Pt5Cu (space group P4/mmm), neutral O interstitial, 24-atom cell by r2SCAN+D3(BJ) → near-Fermi-level density of states (DOS, window half-width ≈ 0.4 eV) 1.213 states/eV per atom
CrTiWN3 (space group P3m1), neutral O interstitial, 24-atom cell by DFT-PBEsol (remark: doubtful) → near-Fermi-level density of states (DOS, window half-width ≈ 0.4 eV) 0.489 states/eV per atom, spin polarization near the Fermi level 4.92 %, net magnetic moment of the simulation cell (spin only) 1.136 Bohr magnetons, maximum spin magnetic moment on a single atom 1.025 Bohr magnetons
rock-salt CrN (space group Fm-3m), F substituting for N, 1 in 16 by OFR2 (remark: not the ground state) → near-Fermi-level density of states (DOS, window half-width ≈ 0.4 eV) 0.603 states/eV per atom, spin polarization near the Fermi level 44.78 %, net magnetic moment of the simulation cell (spin only) 35.52 Bohr magnetons, maximum spin magnetic moment on a single atom 2.609 Bohr magnetons
tetragonal CaSi$_{3}$ (space group I4/mmm, tetragonal) by vdW-DF3-opt1 → near-Fermi-level density of states (DOS, window half-width ≈ 0.4 eV) 0.345 states/eV per atom
tetragonal Y$_{3}$Ru$_{2}$Au (space group P4/mmm, tetragonal), substitutional copper impurity at the gold site, 1 in 4 by DFT-PBEsol → near-Fermi-level density of states (DOS, window half-width ≈ 0.4 eV) 0.519 states/eV per atom
Ru4Pt3 (space group I4/mmm), neutral Ru-on-Pt antisite (next to 8 Pt and 4 Ru), 35-atom cell by DFT-PBEsol → near-Fermi-level density of states (DOS, window half-width ≈ 0.4 eV) 0.930 states/eV per atom
Zr3TaTe8 (space group R-3m), neutral Zr vacancy, 24-atom cell by DFT-r2SCAN → near-Fermi-level density of states (DOS, window half-width ≈ 0.4 eV) 0.463 states/eV per atom
rhombohedral Lu$_{3}$Pd$_{4}$ (space group R$\bar{3}$, rhombohedral) by BEEF-vdW → near-Fermi-level density of states (DOS, window half-width ≈ 0.4 eV) 0.487 states/eV per atom